Q: What does DD-RSH-CAM give for silver substituting for silicon (AgSi) in orthorhombic Si₂CN₄ in No. 41?
A: The shortest Ag–N bond length, q = -1 is 2.05 Å, the displacement of Ag from the lattice site in charge state -1 is 0.70 Å, the shortest Ag–N bond length, q = -2 is 2.03 Å, the displacement of Ag from the lattice site in charge state -2 is 0.62 Å, the shortest Ag–N bond length, q = -3 is 2.20 Å and the displacement of Ag from the lattice site in charge state -3 is 0.75 Å.

Q: What does HSE06 give for an interstitial silver atom (Agᵢ) in InN?
A: The shortest Ag–N bond length, q = +1 is 2.28 Å.